{"formula": "rammelsbergite (nickel diarsenide)", "sg": "#58", "case": "(100) surface, 4.7-Å-thick slab", "xc": "PBEsol", "remark": "doubtful: it includes the strain energy of another functional's geometry", "specific surface energy [J m⁻²]": 1.61}
{"formula": "WC-type NbN", "sg": "P-6m2", "case": "(11-20) surface, 8.8 Å film", "xc": "PET-MAD-S 1.6 (machine-learned potential)", "specific surface energy [J m⁻²]": 3.31}
{"formula": "C2TaZr", "sg": "#123", "case": "(110) surface, 4.6-Å-thick slab", "xc": "PBE", "remark": "doubtful: it includes the strain energy of another functional's geometry", "specific surface energy [J m⁻²]": 1.68}
{"formula": "AlGaIn2N4", "sg": "#156", "case": "(11-20) surface, 8.4-Å-thick slab", "xc": "r2SCAN+D3(BJ)", "remark": "doubtful: it includes the strain energy of another functional's geometry", "specific surface energy [J m⁻²]": 1.66}
{"formula": "TiAl", "sg": "P-3m1", "case": "(10-10) surface, 5.1 Å film", "xc": "LDA", "remark": "doubtful: it includes the strain energy of another functional's geometry", "specific surface energy [J m⁻²]": 1.63}
{"formula": "Al2LiNaO4", "sg": "#12", "case": "(010) surface, 5.7-Å-thick slab", "xc": "SevenNet-l3i5 (machine-learned potential)", "specific surface energy [J m⁻²]": 1.33}
{"formula": "C2GeSi2Sn", "sg": "#156", "case": "(11-20) surface, 5.3-Å-thick slab", "xc": "PBEsol", "remark": "doubtful: it includes the strain energy of another functional's geometry", "specific surface energy [J m⁻²]": 1.07}
{"formula": "GePd2Si", "sg": "#26", "case": "(010) surface, 12.6-Å-thick slab", "xc": "optB86b-vdW", "remark": "doubtful: it includes the strain energy of another functional's geometry", "specific surface energy [J m⁻²]": 1.74}